Compound & Symmetry & System & Functional & Result & experiment \\
\hline
Al3Ga2BiAs6 & P3m1, #156 & fixed InGa2Al3As6 cell & r2SCAN & minimum optical phonon frequency ω_min at the Γ point (imaginary modes negative) -35.40 cm^-1 & - \\
Al2NP & P3m1, #156 & +0.5% (0001) biaxial strain & PBEsol & minimum optical phonon frequency ω_min at the Γ point (imaginary modes negative) 75.73 cm^-1 & - \\
Pb2SeTe & R-3m & +1.5% biaxial strain in the (0001) plane & GFN1-xTB (tight binding) & minimum optical phonon frequency ω_min at the Γ point (imaginary modes negative) -62.05 cm^-1 & - \\
Li2Ga2STe3 & C2 & - & MACE-MPA-0 (machine-learned potential) & minimum optical phonon frequency ω_min at the Γ point (imaginary modes negative) 58.21 cm^-1 & - \\
Al2PtNi & P4/mmm, #123 & - & PBEsol & minimum optical phonon frequency ω_min at the Γ point (imaginary modes negative) 107.9 cm^-1 & - \\
fergusonite LaNbO4 & C2/c & +1% biaxial strain in the (010) plane & r2SCAN & minimum optical phonon frequency ω_min at the Γ point (imaginary modes negative) 98.22 cm^-1; average electronic part of the relative permittivity 4.392; mean long-wavelength refractive index 2.096 & unstrained LaNbO4 (fergusonite, C2/c): refractive index = 2.187 (single crystal, greatest principal value) \\
TiAs2O6F2 & P-3 & - & r2SCAN+D3(BJ) & minimum optical phonon frequency ω_min at the Γ point (imaginary modes negative) 97.32 cm^-1 & - \\
Mo2CuYO8 & P-1, #2 & - & PBEsol & minimum optical phonon frequency ω_min at the Γ point (imaginary modes negative) -43.05 cm^-1 & - \\
In2AgPSe2 & I-4m2, #119 & -0.5% (001) biaxial strain & PBEsol & minimum optical phonon frequency ω_min at the Γ point (imaginary modes negative) 30.59 cm^-1 & - \\
germanium(II) selenide (GeSe) & Cmcm, #63 & fixed GeTe cell & rVV10 & minimum optical phonon frequency ω_min at the Γ point (imaginary modes negative) 38.70 cm^-1 & - \\
ZnCdSSe & P3m1, #156 & -2.4% equibiaxial strain in (0001), other strain components zero & Stillinger-Weber (force field) & minimum optical phonon frequency ω_min at the Γ point (imaginary modes negative) 40.28 cm^-1 & - \\
Pb5C4Ge & Cm, #8 & - & PET-OMAD-S (machine-learned potential) & minimum optical phonon frequency ω_min at the Γ point (imaginary modes negative) 44.00 cm^-1 & - \\